## MgCdS2 [P3m1], on the lattice of MgCdSe2
PBE results
remark: without LO-TO splitting
highest-frequency Γ mode without LO–TO splitting: 242 cm^-1